We ran HSE06 + one-dimensional multiphonon theory on a vacancy of N next to interstitial H in beta-Si3N4 (space group P63/m) (on the N site with 3 Si neighbours at a mean 1.73 Å, net spin 1 μB at charge +1 and 0 μB at charge 0, in a metastable form at charge 0) (remark: one charge is never the lowest (negative U); such values missed their lab check badly, and real capture can be far faster) and found that its direct multiphonon capture cross-section at 300 K (hole capture at charge 0) is 9.6e-18 cm², its direct multiphonon capture cross-section at 150 K (hole capture at charge 0) is 1.2e-17 cm², its direct multiphonon capture cross-section at 450 K (hole capture at charge 0) is 8.9e-18 cm², its direct multiphonon capture coefficient at 300 K (hole capture at charge 0) is 1.1e-10 cm³/s and its activation energy of the capture cross-section near 300 K (hole capture at charge 0) is -0.01 eV. When Si2H6(ads) on TiSi2(111) (C54 phase, Si-terminated, precovered with CH3 at 10.3 × 10¹⁴ cm⁻²) (slab cell with a surface area of 1.36 nm²) is calculated with optB88-vdW//rev-vdW-DF2 (remark: the same calculation in rev-vdW-DF2 missed its lab check on clean surfaces; the surface itself rearranges; the layer rearranges into a lower form than its reference; an adsorbed state may be short-lived; the layer has a lower arrangement that the search missed; may include a further rebuilding of the surface), the adsorption energy (negative if bound) is -0.42 eV. We ran RPBE on r2SCAN+rVV10 geometries on one In atom on a free-standing 1H-WSe2 monolayer with a top-bottom Se vacancy pair at the closest possible separation (remark: the same calculation in r2SCAN+rVV10 missed its lab check; the saddle is unconfirmed) and found that its energy relative to an adatom on the pristine sheet (at the transition state for passing through) is 2.46 eV. We ran rev-vdW-DF2 on the sublimation Ho(O2CtBu)3(s) → Ho(O2CtBu)3(g) (chain structure, space group P63/m, an ordered model of a disordered crystal) (remark: this method missed its lab check on differences between like compounds; the volume may be wrong, to judge by measurements) and found that its change in zero-point energy on sublimation is -6.1 kJ/mol.